Q: What does ωB97X-D3(BJ) give for the transition state for the gas-phase ligand-exchange reaction GaF3 + AlH3 → GaHF2 + AlH2F (singlet PES, step 2/2)?
A: The r(Ga–F) of the scissile bond is 2.10 angstrom, the bond order (Mayer) of the Ga–F bond broken on going from reactants to products is 0.26, the r(Al–H) of the scissile bond is 3.13 angstrom, the bond order (Mayer) of the Al–H bond broken on going from reactants to products is 0.06, the Ga-H internuclear distance for the bond formed in going from reactants to products is 1.56 angstrom and the Mayer bond order for the gallium–hydrogen bond established in the course of the reaction is 0.90.